tetragonal Al1 Cu1 Hg2 Te4 (I-42m, tetragonal), temperature: 300, grain: 20, mass of: Hg, mass: 65.4 by Boltzmann equation in r²SCAN, with Hg's mass set to 65.4 → share of the lattice thermal conductivity that is tunnelling between modes at 300 K by the Boltzmann equation in r2SCAN, with one element's mass changed 4.63 %, share of the heat-carrying phonons' scattering that is by four-phonon collisions at 300 K by the Boltzmann equation in r2SCAN, with one element's mass changed 25.1 %, free path beyond which half of the heat is carried at 300 K by the Boltzmann equation in r2SCAN, with one element's mass changed 47.5 nm, lattice thermal conductivity along a at 300 K by the Boltzmann equation in r2SCAN, with one element's mass changed 2.41 W/(m K), lattice thermal conductivity along b at 300 K by the Boltzmann equation in r2SCAN, with one element's mass changed 2.41 W/(m K), lattice thermal conductivity along c at 300 K by the Boltzmann equation in r2SCAN, with one element's mass changed 1.74 W/(m K)
monoclinic Nb1 O4 V1 (C2/m, monoclinic) by r²SCAN+U → density 4.47 g/cm³, energy above competing phases 34 meV/atom
Na4UO5 (I4/m), (110) surface by r²SCAN+rVV10 → surface energy 0.59 J/m²
rhombohedral Al3 Fe1 Hf2 (R-3m, rhombohedral), species: O2 by DFT-r2SCAN → energy given off on taking up O2 10.75 eV per molecule, mass that the first step takes up as O2 5.4 %
monoclinic Bi1 Sb1 Te3 (P21/m, monoclinic) by r²SCAN+rVV10 → density 6.96 g/cm³, energy above competing phases -1 meV/atom, cohesive energy 2.77 eV/atom
orthorhombic Cu1 Pd1 S3 Sb1(001) surface (P212121, orthorhombic) by DFT-r2SCAN → surface energy 0.29 J/m²
monoclinic C2 Hf2 Zr1(131) surface (C2/m, monoclinic) by DFT-r2SCAN → surface energy 1.99 J/m²
tetragonal Bi2 Cl1 O4 Tm1 (P4/mmm, tetragonal) by r²SCAN+rVV10 → bulk modulus 86 GPa
SrV4O9 (P4/n) by r²SCAN+U → lowest optical vibration 99 cm⁻¹
L12 TiPd3 by phonons alone in r²SCAN, at 300 K → mean free path of electrons at 300 K in r2SCAN, with any correction for spin-orbit coupling 38.5 nm, phonon-limited resistivity at 300 K in r2SCAN, with any correction for spin-orbit coupling 12.84 μΩ cm
Tl3In5Se8 (P422) by DFT-HSE06 → computed least direct gap 0.85 eV
Ni3Sn-type La3Al (P63/mmc), (21-30) surface by DFT-r2SCAN → surface energy 0.87 J/m²